Computed values

We ran transition-state theory on r²SCAN+rVV10 on the reaction O-H* + CrO2Cl2 → O-CrO2Cl* + HCl (first ligand exchange) on alpha-cristobalite SiO2 (101) surface, single silanol coverage 4.9 /nm² (1.63 nm² cell) (remark: this method missed its lab check on barriers) and found that its log10 of the rate constant in s⁻¹ from the adsorbed state at 300 °C is 5.9 and its log10 of the rate constant in s⁻¹ from the adsorbed state at 400 °C is 6.8.